DFT results

Hg5S2Te3 (space group No. 119) by GGA-PBEsol → volume per atom 31 Å³/atom
half-Heusler RhZrSb by r²SCAN → volume per atom 21 Å³/atom
GaV2 (space group No. 69) by r²SCAN → volume per atom 14 Å³/atom
In3Zn6Y2LaMg3 (space group No. 5) by r²SCAN → volume per atom 21 Å³/atom